Computed values

MnFe3Co, (010) surface slab, thickness ≈ 8 Å, indices referred to the ordered cell, Pd substituted for the outermost Mn | HISS (remark: doubtful) | work function Φ 4.44 eV